Simulation summary

KTlTe in P63/mmc was studied in r2SCAN meta-GGA, where its total magnetic moment per atom equals 0.00 μB/atom.
Within r²SCAN+U, NbV4O5 in I4/m, no. 87 is found to have an E_form of -1.71 eV/atom.